Calculated properties

a shorted capacitor of tetragonal (P4mm) PbTiO3 (001) between Ag(001) electrodes (16 cation planes thick, ending in TiO2 below and PbO above, fcc Ag strained to fit the film, abrupt single-domain model, polarized toward the top interface, planes counted from the interface that the polarization points away from) was studied in r2SCAN+rVV10 (remark: not checked against measurements; the electrode is strained by up to 5.0%), where its out-of-plane polar cation–anion displacement δ$_{z}$ in cation plane 13 equals 0.28 angstrom, its out-of-plane polar cation–anion displacement δ$_{z}$ in cation plane 14 equals 0.37 angstrom, its out-of-plane polar cation–anion displacement δ$_{z}$ in cation plane 15 equals 0.28 angstrom and its out-of-plane polar cation–anion displacement δ$_{z}$ in cation plane 16 equals 0.38 angstrom. Within r2SCAN+rVV10, FE PbZr$_{0.5}$Ti$_{0.5}$O$_{3}$ (tetragonal, P4mm, (001) orientation) between the Ni-terminated faces of two NiAl(001) electrodes shorted together (16 cation planes thick, ending in (Zr,Ti)O2 below and PbO above, ordered alloy, CsCl-type NiAl strained to fit the film, abrupt single-domain model, polarized toward the top interface, planes counted from the interface that the polarization points away from) (remark: not checked against measurements) is found to have an out-of-plane polar cation–anion displacement δ$_{z}$ in cation plane 13 of 0.34 angstrom, an out-of-plane polar cation–anion displacement δ$_{z}$ in cation plane 14 of 0.43 angstrom, an out-of-plane polar cation–anion displacement δ$_{z}$ in cation plane 15 of 0.36 angstrom and an out-of-plane polar cation–anion displacement δ$_{z}$ in cation plane 16 of 0.31 angstrom.